First-principles data

When PdCoO$_2$ delafossite is calculated with v2-sregTM, the near-Fermi-level density of states (DOS, window half-width ≈ 0.2 eV) is 0.142 states/eV per atom.